First-principles data

- amorphous phase of In-Ga-Zn-O with 2:1:3 cation stoichiometry, O atom (bonded to 2 In and 2 Zn; 2.75 Å from the defect) at an O vacancy (charge +2; the missing O was bonded to 2 In and 1 Zn; nearest metals Zn at 2.1 Å, In at 2.2 Å, In at 2.3 Å, In at 3.3 Å and Zn at 3.5 Å): HSE06 on r²SCAN geometries (remark: such values missed their lab check; a learned potential made the glass) quadrupole coupling C_Q of ¹⁷O -1.62 MHz
- clean Si(001)-2×1 with one Sn atom just underneath the site, reaction BH3(g) → BH2* + H* (dissociative adsorption) at the two atoms of one dimer (bare Si and bare Si), cell cross-section 2.36 nm² parallel to the surface: r²SCAN+rVV10 (remark: not checked against measurements) adsorption energy before reaction (negative if bound) -2.17 eV, reaction energy (from the separated reactants to the product) -2.13 eV
- tetragonal (P42/nmc) HfO2 with Al on 3.12% of the cation sites and F on 1.56% of the anion sites, stress-free, one quasi-random Hf31AlO63F cell: PBEsol (remark: the same calculation in r2SCAN+rVV10 missed its lab check; the tetragonal cell is distorted, and is tetragonal only on average; functionals disagree widely; the atoms moved further after the cell was relaxed, which leaves some stress) mean static permittivity (at fixed strain) 28.6, lowest principal static permittivity (at fixed strain) 18.7, middle principal static permittivity (at fixed strain) 33.4, highest principal static permittivity (at fixed strain) 33.7
- amorphous SiO$_2$ with 4.1 OH per 100 Å² of surface, reaction O-[C5H13O2Si]* + MoF6 → O-MoF5* + [C5H13O2Si]F at a full inhibitor layer of trimethoxy(propyl)silane (bound by Si(nPr)(OMe)3 + H* → SiC5H13O2* + CH4O; 2.8 per nm²), less one molecule per cell,, 1.45 nm² surface unit cell, gas-phase pressure of 10 Pa: transition-state theory on rev-vdW-DF2//r²SCAN+rVV10 (remark: not checked against measurements; from a constrained structure, not a true saddle; one patch of a glass that a learned potential made; the separated products may be too high; the slab has a lower form; with estimated vibrations) log10 of the net rate per site in s⁻¹, ignoring competing reactions (250 °C) -15.2, log10 of the net rate per site in s⁻¹, ignoring competing reactions (400 °C) -11.9, log10 of the net rate per site in s⁻¹, ignoring competing reactions (550 °C) -9.8
- removal of CO from gaseous IrF(CO)$_3$ to leave IrF(CO)$_2$: r²SCAN-D4//ωB97X-D3(BJ) (remark: not checked against measurements) bond dissociation energy at 0 K 1.49 eV
- pristine cobalt (0001) substrate, surface Co atom (bonded to 9 Co, and to Cl of the adsorbate; 0.1 Å above the adsorbate-free surface's top heavy atom; one of 3 alike) beside reacted SiHCl3 (split into Cl2Si (on Co), H (on Co) and Cl (on Co)), surface coverage 1.19 nm⁻²: r²SCAN ΔSCF on r²SCAN+rVV10 geometries (remark: its lab check passed, but had no case like this; other products may be lower; about the mean of a spin-split line) core-level Co 2p3/2 binding-energy shift (relative to the substrate's own line) -0.12 eV, initial-state part of the Co 2p3/2 shift (relative to the substrate's own line) -0.12 eV, final-state (screening) part of the Co 2p3/2 shift (relative to the substrate's own line) 0.00 eV
- appearance of Cl⁺ from gaseous SF$_3$Cl under electron impact (co-products: SF$_3$ + 2 e⁻): ωB97M-V//ωB97X-D3(BJ) (remark: not checked against measurements) thermochemical threshold energy at 0 K 15.39 eV
- a free-standing (101) film of 8 cation layers cut from polar orthorhombic (Pca21) ZrO2, polar axis c, 1×2 cell, with 1 × (O²⁻ added on the positive face and O²⁻ taken off on the negative face) per 74 Å² cell: r²SCAN+rVV10 (remark: not checked against measurements) spacing between cation layers 7 and 8 (counted from the polarization's positive face) 1.677 Å
- the reaction CHOH* → COH* + H* on Si-terminated C49-TiSi2(021) (axes a < c < b): rev-vdW-DF2 (remark: this method missed its lab check) activation barrier from the adsorbed reactant 0.82 eV
- a single Mo adatom on two layers of pseudomorphic Pd on Mo(110): RPBE (remark: not checked against measurements; the adatom is metastable, as it's lower once it enters or rearranges the surface; it may sink or react before it hops; the adatom is partly embedded, or the surface buckles under it; the added element's arrangement is assumed) hopping diffusion barrier in the easiest direction 0.652 eV
- reaction [Sn(OH)$_6$]²⁻ + H$_2$O$_2$ ⇌ [Sn(HO$_2$)(OH)$_5$]²⁻ + H$_2$O in aqueous solution, ligand, in any protonation state: peroxide: PBE0-D3(BJ)/SMD//B3LYP-D4 with no outer waters (remark: not checked against measurements, and ωB97M-V/SMD's mean absolute error on binding constants is 8.1 log units) log10 of the equilibrium constant at 25 °C 2.6
- pristine platinum (111) surface, one impact of a neutral 6.8 eV Xe atom, incidence angle 30° from the surface normal, impact parameters 0.85 and 1.93 Å to two top-layer Pt atoms, slab at 0 K, at peak force on the projectile: RPBE on r²SCAN geometries (remark: not checked against measurements; one trajectory, not a mean) potential energy (relative to the slab at rest and the projectile far away) 4.84 eV